Simulation summary

## Mo₃SSe₄Te [Cm, no. 8]
PBE+D3(BJ) results
average interlayer spacing: 6.399 Å

## PbNiI4 [C2/m]
rev-vdW-DF2 results
average interlayer spacing: 6.555 Å

## As₄P₃I₃ [Cm, no. 8]
PBE+D3(BJ) results
average interlayer spacing: 7.674 Å

## SnZrS₄ [P2/m, no. 10]
PBE+D3(BJ) results
average interlayer spacing: 5.729 Å

## SbGaSe₂Te [Cm, no. 8]
PBE+D3(BJ) results
average interlayer spacing: 9.312 Å

## MoReS3Se [Pm]
PBE+D3(BJ) results
average interlayer spacing: 6.132 Å

## Sn2GeZnO4 [Pm]
r2SCAN+rVV10 results
average interlayer spacing: 4.647 Å

## MoW₂S₃Se₃ [Cm, no. 8]
PBE+D3(BJ) results
average interlayer spacing: 6.244 Å

## NbWReS6 [Cm]
PBE+D3(BJ) results
average interlayer spacing: 6.013 Å

## SnGeSe₄ [P2/m, no. 10]
PBE+D3(BJ) results
average interlayer spacing: 5.929 Å

## rhombohedral GeSe, free-standing 2D crystal, layer count 2
rev-vdW-DF2 results
remark: doubtful
average interlayer spacing: 4.532 Å